{"formula": "clean molybdenum (110) surface", "case": "reaction ZnEt* → Zn* + Et* (further dissociation; following ZnEt2 → ZnEt* + Et*; the grafted Zn is bonded to three Mo of the surface), lateral cell area of 1.12 nm²", "xc": "r2SCAN+rVV10", "remark": "not checked against measurements", "activation barrier [eV]": 0.25, "reverse barrier [eV]": 0.72}
{"formula": "Sb in place of one Pt atom 2.3 Å below the Pt(111) surface", "xc": "BEEF-vdW on rescaled rev-vdW-DF2 geometries", "remark": "the same calculation in rev-vdW-DF2 missed its lab check on pure metals", "substitution energy (Sb taken from gaseous SbH3 minus 3/2 H2, Pt returned to solid Pt) [eV]": -2.40, "segregation energy (from the like site 4.6 Å deep, negative if this site is favored) [eV]": -0.28}
{"formula": "gaseous CHF2CHF2", "case": "name: 1,1,2,2-tetrafluoroethane", "xc": "binary-encounter-Bethe (BEB) theory on Hartree-Fock orbitals with an ωB97M-V threshold", "remark": "not checked against measurements; its ionization threshold is unsure", "total electron-impact ionization cross section at 200 eV [Å²]": 6.75, "total electron-impact ionization cross section at 500 eV [Å²]": 4.51, "total electron-impact ionization cross section at 1000 eV [Å²]": 2.89}
{"formula": "the gas-phase abstraction Ni(EtCp)2 + H → Ni(cyclo[C(CHCH3)CHCHCHCH])(EtCp) + H2", "xc": "ωB97X-D3(BJ)", "C-H distance (reacting bond in the first reactant) [Å]": 1.10, "C-H Mayer bond order (reacting bond in the first reactant)": 0.94, "Hirshfeld charge on the Ni in the first reactant [e]": 0.22, "Hirshfeld charge on the C at the reaction site in the first reactant [e]": -0.07}
{"formula": "pseudomorphic Pd on bare Ta-terminated theta-TaN(0001)", "xc": "r2SCAN+rVV10", "remark": "this method missed its lab check on wetting; the slab's magnetism may be an artefact", "binding energy per atom of the first monolayer against free atoms (positive if bound) [eV]": 5.68}
{"formula": "amorphous InGaZnO4 (cooled at 3 K/ps)", "case": "O atom (bonded to 3 In and 1 Zn; 3.29 Å from the defect) at interstitial H (charge +1; as a hydroxyl; nearest metals Zn at 2.6 Å, Ga at 2.6 Å, Zn at 2.7 Å, In at 2.8 Å and In at 3.2 Å)", "xc": "DFT-r2SCAN", "remark": "such values missed their lab check; a learned potential made the glass; includes a lasting rearrangement of the glass", "quadrupole coupling C_Q of ¹⁷O [MHz]": 2.16, "field-gradient asymmetry η": 0.64}
{"formula": "SiH2(a) → SiH(a) + H(a) on the Si-terminated (111) face of TiSi2, Strukturbericht C54", "xc": "harmonic transition-state theory on r2SCAN+rVV10//rev-vdW-DF2", "remark": "the same calculation in rev-vdW-DF2 missed its lab check on barriers; the surface itself rearranges", "log10 of the forward rate constant in s⁻¹ (200 °C)": 7.8, "log10 of the forward rate constant in s⁻¹ (300 °C)": 8.7, "log10 of the forward rate constant in s⁻¹ (400 °C)": 9.2, "log10 of the backward rate constant in s⁻¹ (300 °C, per site at unit coverages)": 8.7}
{"formula": "LaCuSn", "sg": "P63/mmc, No. 194", "case": "crystal structure from r2SCAN", "xc": "DFT-HSE06", "ballistic conductance per area (across the (0001) plane) [×10¹⁵ S/m²]": 0.0800, "ballistic conductance per area (across the (10-10) plane) [×10¹⁵ S/m²]": 0.142, "ballistic conductance per area (across the (11-20) plane) [×10¹⁵ S/m²]": 0.146, "ballistic conductance per area (across the (10-11) plane) [×10¹⁵ S/m²]": 0.138}
{"formula": "C2H5 + O → C2H4 + OH reaction with all species adsorbed on Ir(211)", "xc": "rev-vdW-DF2", "remark": "this method missed its lab check", "activation barrier from the separately adsorbed reactants [eV]": 1.43}
{"formula": "rock-salt LuS", "sg": "Fm-3m, No. 225", "case": "crystal structure from r2SCAN", "xc": "r2SCAN + Boltzmann transport with a constant relaxation time", "remark": "this method missed its lab check on Hall coefficients for a constant mean free path", "ordinary weak-field Hall coefficient at 295 K (negative if electron-like) [×10⁻¹⁰ m³/C]": -1.96}
{"formula": "SF5Cl⁻(g) → SF5⁻(g) + Cl(g)", "xc": "ωB97M-V//ωB97X-D3(BJ)", "remark": "not checked against measurements", "dissociation energy at 0 K [eV]": 1.04}
{"formula": "otherwise H-covered 4H-SiC(000-1)", "case": "reaction PH2* → PH* + H* (decomposition of an adsorbed fragment; the group's H moves to a surface C atom that is two bonds from its site) at two neighbouring top atoms (C-PH2 and bare C), 0.98 nm² cell", "xc": "HSE06-D3(BJ)//r2SCAN+rVV10 with a CCSD(T) cluster correction", "remark": "r2SCAN+rVV10 missed its lab check on barriers", "activation barrier [eV]": 0.62, "reverse barrier [eV]": 1.64}
{"formula": "gas-phase reaction Ru(iPr-amd)2 → Ru(iPr-amd) + iPr-amd", "case": "iPr-amd: N,N'-diisopropylacetamidinato", "xc": "a collision-limit estimate on r2SCAN-D4//PBE0-D3(BJ)", "remark": "not checked against measurements; a ground state's spin is unsure", "log10 of an upper bound on the high-pressure rate constant in s⁻¹ (200 °C)": -24.0, "log10 of an upper bound on the high-pressure rate constant in s⁻¹ (300 °C)": -15.9, "log10 of an upper bound on the high-pressure rate constant in s⁻¹ (400 °C)": -10.3}
{"formula": "H-covered Si(111) surface, apart from the reacting sites", "case": "reaction Cl* + H* → HCl(g) (recombinative desorption) at two neighbouring top atoms (Ge-Cl and Ge-H), lateral cell area of 1.15 nm²", "xc": "RPBE//r2SCAN+rVV10", "remark": "not checked against measurements; a state with two lone dangling bonds may have a lower, spin-polarized form", "reaction energy (to the separated products) [eV]": 2.01, "reaction energy (to the adsorbed products, before desorption) [eV]": 1.88, "desorption energy of the gaseous product [eV]": 0.12}
{"formula": "Cu2O(100) with 5.6 bridging OH/nm² (model of native copper oxide)", "case": "HfCl4 adsorbed on a full inhibitor layer of ethanol (bound by EtOH + OH* → C2H5O* + H2O; 5.6 per nm²), slab cell with a surface area of 1.43 nm²", "xc": "r2SCAN+rVV10", "shortest distance from the molecule's Hf to an inhibitor's H [Å]": 2.79, "height of the precursor's Hf above the undisturbed layer's top heavy atom [Å]": 3.4, "net Bader charge of the adsorbed molecule [e]": 0.00}
{"formula": "GaN", "case": "substitutional O impurity at the N site paired with a substitutional Ge impurity at the Ga site (O_N–Ge_Ga), charge 0, atom: Ga with 1 O at 1.89 Å and 3 N at 1.94 to 1.95 Å, 1.9 Å from the defect", "xc": "HSE06 ΔSCF on r2SCAN geometries", "remark": "such values missed their lab check, which had only other elements", "core-level Ga 2p binding-energy shift (relative to the perfect crystal) [eV]": 0.16}
{"formula": "gaseous SiH2(OEt)", "case": "name: ethoxodihydridosilicon", "xc": "ωB97X-D3(BJ)", "shortest Si-H distance (center to ligand) [Å]": 1.487, "longest Si-H distance (center to ligand) [Å]": 1.497, "Si-O distance [Å]": 1.647, "H-Si-H angle [degrees]": 111, "smallest H-Si-O angle [degrees]": 106, "largest H-Si-O angle [degrees]": 110}
{"formula": "C96H54 model of a-C:H at 36 at% H", "case": "one CH4 molecule, site: one cell's bottleneck, ring: 28 C, center to nearest atom of undisturbed glass: 1.35 Å, shortest contact: H–H 1.75 Å", "xc": "transition-state theory on r2SCAN+rVV10", "remark": "not checked against measurements; the glass is a bond-switching model; uncertain by an order of magnitude or more; a real film may be far more permeable", "log10 of the permeability in mol/(m s Pa) (that cell's, dilute gas, 25 °C)": -58.3, "log10 of the permeability in mol/(m s Pa) (that cell's, dilute gas, 200 °C)": -42.4, "log10 of the permeability in mol/(m s Pa) (that cell's, dilute gas, 400 °C)": -34.3}
{"formula": "bare NiSi(010), in the setting Pnma, whose b is the shortest axis", "case": "Cl atom (bonded to Mo, and to Ni of the surface) of intact adsorbed MoO2Cl2, coverage 0.89 per nm²", "xc": "PBEsol ΔSCF on r2SCAN+rVV10 geometries", "remark": "its lab check passed, but had no case like this; the thin slab distorts; the surface is metastable, as it has a lower form", "core-level Cl 2p3/2 binding energy (from the Fermi level, calibrated to one measured line) [eV]": 198.69}
{"formula": "RuO(OH)* ⟶ RuO2* + H* dissociation on the mixed Ru/Si-terminated (110) facet of RuSi (CsCl type)", "xc": "harmonic transition-state theory on RPBE//rev-vdW-DF2", "remark": "the surface itself rearranges", "log10 of the backward rate constant in s⁻¹ (300 °C, per site at unit coverages)": 2.5}
{"formula": "clean Ge(001)-2×1, strained by −3.0% in its plane", "case": "reaction SiH4(g) → SiH3* + H* (dissociative adsorption) at the two atoms of one dimer (bare Ge and bare Ge), 2.41 nm² cell", "xc": "RPBE//r2SCAN+rVV10", "remark": "r2SCAN+rVV10 missed its lab check on barriers", "activation barrier (from the adsorbed state) [eV]": 0.75, "transition-state energy (relative to the separated reactants) [eV]": 0.85, "reverse barrier [eV]": 1.62, "overall barrier (largest rise from any state to a later one) [eV]": 0.85}
{"formula": "the aqueous cleavage of the Si-O bond of Si(OSiH3)3-OSiH3 (a cluster model of SiO2) by H3PO4", "case": "3 further explicit waters, etchant at 1 mol/L, associative path", "xc": "ωB97M-V/C-PCM//B3LYP-D4", "remark": "this method missed its lab check", "Gibbs energy of the reactant complex relative to the separated reactants (25 °C) [kJ/mol]": 33.3, "Gibbs energy of the first intermediate relative to the separated reactants (adduct, 25 °C) [kJ/mol]": 76.1, "Gibbs energy of the second transition state relative to the separated reactants (H transfer, 25 °C) [kJ/mol]": 76.2, "Gibbs energy of the second intermediate relative to the separated reactants (adduct, 25 °C) [kJ/mol]": 74.0, "Gibbs energy of the product complex relative to the separated reactants (25 °C) [kJ/mol]": 35.9}
{"formula": "a-InGaZnO (In:Ga:Zn = 2:2:1)", "case": "In atom (bonded to 6 O; to 5 O without the defect; 2.60 Å from the defect) at interstitial H (charge -1; as a hydroxyl; nearest metals Zn at 2.2 Å, In at 2.5 Å, In at 2.6 Å, Ga at 2.7 Å and Zn at 2.7 Å)", "xc": "DFT-r2SCAN", "remark": "such values missed their lab check, which had only other elements; a learned potential made the glass; metals trap two of the electrons, and in HSE06 such forms are almost never as stable as charge +1; includes a lasting rearrangement of the glass", "quadrupole coupling C_Q of ¹¹⁵In [MHz]": -183, "field-gradient asymmetry η": 0.31}
{"formula": "Si at the Σ17 (410)[001] symmetric tilt grain boundary in fcc Cu", "case": "1.26 solute atoms per nm²", "xc": "RPBE", "remark": "the same calculation in r2SCAN missed its lab check", "segregation energy from its most stable site in bulk Cu (negative if bound) (most stable site) [eV]": -0.31}